First-principles data

Crystal & Symmetry & Functional & Bulk modulus [GPa] \\
\hline
Na2CuSbS4 & I-42m & DFT-PBEsol & 40 \\
PbZrF$_{6}$ (lead hexafluorozirconate) & Fm-3m & DFT (LDA) & 57 \\
AgYBaTe$_{3}$ & Cmcm & PET-OMAD-S (machine-learned potential) & 36 \\
Cd$_{2}$Co$_{2}$Ge & P-3m1 & DFT-PBEsol & 123 \\
ZrAuIn & F-43m & PET-OMAD-S (machine-learned potential) & 114 \\
ordered Cd$_{0.5}$Zn$_{0.5}$SiAs$_{2}$ & I-4 & DFT-PBEsol & 71 \\
Br$_2$Ca$_4$PSb & P2/m & DFT-PBEsol & 33 \\
Cu2ZnSiS2Te2 & C2 & PET-MAD-S 1.6 (machine-learned potential) & 66 \\
Cu$_{2}$LuLaO$_{2}$Se$_{2}$ & P4mm & SevenNet-0 (machine-learned potential) & 82 \\
ordered Mg$_{0.5}$Cd$_{0.5}$SiSb$_{0.5}$As$_{1.5}$ & P1 & Hartree-Fock & 65 \\
RhFe$_{2}$Cr & I4/mmm & MACE-MPA-0 (machine-learned potential) & 149 \\
SnMgTeO$_{6}$ & P312 & MACE-MPA-0 (machine-learned potential) & 113 \\